DFT results

formula & symmetry & system & functional & remark & result \\
\hline
tetragonal Y$_3$Pd$_2$Zn & P4/mmm, #123 & Co incorporated on the Pd sublattice, substituted fraction x = 1/8 & LDA (VWN) & - & electronic DOS in a window of about ±0.4 eV centered on the Fermi energy 0.727 states/eV per atom \\
orthorhombic La$_4$SbSe$_2$S & Fmmm, #69 & - & vdW-DF2 & - & electronic DOS in a window of about ±0.4 eV centered on the Fermi energy 0.624 states/eV per atom \\
monoclinic MgAgInSeS$_2$ & Cm, #8 & - & DFT-PBEsol & - & shear sound speed (polycrystalline) 1.851 km/s; Debye temperature derived from elastic moduli 214.0 K \\
trigonal CsPbTlBr$_6$(11-20) surface & P312, #149 & 15.1 Å slab & HSEsol+SOC & - & ionization potential (IP) 7.3 eV \\
monoclinic Zr$_2$CoSi$_2$(010) surface & C2/m, #12 & 5.8 Å slab & DFT-HSE06 & doubtful: it includes the strain energy of another functional's geometry & surface energy per unit area 2.6 J m-2 \\
skutterudite rhodium triphosphide & - & neutral P monovacancy, Rh-rich environment, 32 atoms per supercell & DFT-HSE06 & doubtful: it includes the strain energy of another functional's geometry & defect formation enthalpy ΔH$_f$ 3.0 eV \\
rhombohedral Cd$_5$ZnS$_6$ & R3, #146 & neutral S monovacancy (site 1 of 4), 24 atoms/cell & GW (G₀W₀@r²SCAN) & - & calculated max. energy gap near E$_F$ 2.617 eV; calculated energy gap between occupied and unoccupied states 2.617 eV \\
SnSi7Ge8 & Amm2 & neutral Ge vacancy (site 3 of 4), 32-atom cell, from the pure elements & DFT-PBEsol & - & defect formation enthalpy ΔH$_f$ 2.3 eV \\
Zr3AlC2 MAX phase & P63/mmc & Cr substituting for Al, 1 in 6 & DFT-r2SCAN & - & unit-cell parameter a 3.334 angstrom; unit-cell edge length c 19.98 angstrom; average bond length at the dopant site (12 nearest neighbors) 3.217 angstrom; relative change in mean atomic volume 0.179 % \\
tetragonal BaIrPdIn$_2$ & P4/nmm, #129 & neutral Ir self-interstitial, 30 atoms/cell & DFT-r2SCAN & - & maximum atomic displacement in the host lattice 0.443 angstrom \\
CdZn4S2Te3 & R3m & - & PBEsol+D3(BJ) & - & orientationally averaged effective hole mass (harmonic average) 0.220 m0 \\
Ga3P2As & R3 & Se substituting for As (site 1 of 2), 1 in 4 & r²SCAN+D3(BJ) & - & calculated max. energy gap near E$_F$ 1.284 eV; calculated energy gap between occupied and unoccupied states 0.000 eV \\
SrMgAg$_2$Ga$_2$ & - & (10-10)-oriented film, thickness of about 12 Å, with substitution of the outermost Ag by Hg & PBEsol+D3(BJ) & doubtful & electronic DOS in a window of about ±0.2 eV centered on the Fermi energy 0.388 states/eV per atom \\
triclinic Cd$_2$ZnTe$_3$ & P1, #1 & Cu incorporated on the Zn sublattice (site 2 of 2), substituted fraction x = 1/4 & r²SCAN+D3(BJ) & - & substitutional energy 1.4 eV \\
monoclinic TiSe$_2$O$_6$ & P2$_1$/c, #14 & - & DFT-r2SCAN & - & formation energy per atom -1.7 eV atom⁻¹ \\
cubic barium boride (BaB$_6$) & Pm-3m, #221 & (110) slab, 6.0 Å slab & PBEsol+D3 & doubtful: it includes the strain energy of another functional's geometry & surface energy per unit area 2.9 J m-2 \\
triclinic Mg$_2$CuAs$_2$O$_8$(001) surface & P-1, #2 & 12.4 Å slab & PBEsol+DMFT & - & maximum long-time d-shell magnetic moment in the paramagnetic phase 0.863 μ_B; maximum equal-time d-shell moment 0.940 μ_B \\
orthorhombic YWO$_4$(010) surface & Cmmm, #65 & 13.8 Å slab & DFT-r2SCAN & - & calculated energy gap 0.0 eV \\
tetragonal LaIr$_2$Ge & I4$_1$/amd, #141 & - & rSCAN & - & electronic DOS in a window of about ±0.4 eV centered on the Fermi energy 0.381 states/eV per atom \\
monoclinic CdHgZn$_8$Se$_6$Te$_4$ & C2, #5 & - & DFT-HSE06 & - & atomic volume 27 Å³/atom \\
triclinic AgSnSiP$_3$ & P1, #1 & - & PET-OMAD-S (machine-learned potential) & - & polycrystalline shear modulus in the Voigt-Reuss-Hill approximation 31.89 GPa; Young's modulus (Voigt–Reuss–Hill average) 84.07 GPa; Poisson's ratio (Voigt–Reuss–Hill average) 0.318; isotropic aggregate V$_P$ 5.174 km/s; shear sound speed (polycrystalline) 2.671 km/s; Debye temperature derived from elastic moduli 320.1 K \\
Au3In2Sb & Cmcm & - & DFT-PBEsol & - & atomic volume 22 Å³/atom \\
HfCo5 & F-43m & Ni substituting for Co (16-fold site), 1 in 20 & DFT-HSE06 & doubtful: it includes the strain energy of another functional's geometry & substitutional energy -0.3 eV \\
trigonal Ba$_3$Sn$_2$BiO$_9$ & P-3m1, #164 & - & r²SCAN+SOC & - & electronic DOS in a window of about ±0.4 eV centered on the Fermi energy 0.086 states/eV per atom \\
monoclinic calcium wolframate (CaWO$_4$) & P2/c, #13 & (010) slab, 11.5 Å slab & MGGAC & - & ionization potential (IP) 7.7 eV \\
hexagonal LaGaBi$_2$ & P6/mmm, #191 & Sb incorporated on the Bi sublattice (next to 4 Bi and 4 La), substituted fraction x = 1/24 & DFT-PBEsol & - & substitutional energy -0.2 eV \\
orthorhombic AgAuCu$_4$Ga$_2$Te$_8$ & Imm2, #44 & - & DFT-r2SCAN & - & density ρ 6.510 g/cm3; average distance from each atom to its closest neighbor 2.564 angstrom; unit-cell parameter a 8.515 angstrom; unit-cell edge length b 8.595 angstrom; unit-cell edge length c 11.98 angstrom; average bond length from Au to its 4 closest atoms 2.687 angstrom \\
triclinic Ba$_2$Sb$_3$AsP$_2$ & P1, #1 & - & PET-OMAD-S (machine-learned potential) & - & polycrystalline shear modulus in the Voigt-Reuss-Hill approximation 18.17 GPa; Young's modulus (Voigt–Reuss–Hill average) 46.55 GPa; highest Γ-point phonon frequency of the simulation cell 416.9 cm^-1; ΔH$_{mix}$ relative to BaAs$_2$P (C2/m) and BaSb$_2$P (C2/m) 8.992 meV per atom; Poisson's ratio (Voigt–Reuss–Hill average) 0.281; isotropic aggregate V$_P$ 3.322 km/s \\
trigonal Sc$_2$GeSb$_2$Te$_7$ & P-3m1, #164 & neutral O in an interstitial position, 36 atoms/cell & DFT-r2SCAN & - & calculated max. energy gap near E$_F$ 0.350 eV; calculated energy gap between occupied and unoccupied states 0.350 eV \\
Pt3Ag5 & P4/mmm & - & DFT-HSE06 & - & calculated energy gap 0.0 eV \\
tetragonal Cs$_2$TlCl$_5$ & I4mm, #107 & neutral Cl monovacancy (1-fold site), 32-atom supercell, referenced to the pure elements & r²SCAN+rVV10 & doubtful: it includes the strain energy of another functional's geometry & defect formation enthalpy ΔH$_f$ 2.0 eV \\
monoclinic Pb$_5$S$_2$SeTe$_2$ & C2/m, #12 & - & DFT-PBEsol & - & atomic volume 29 Å³/atom \\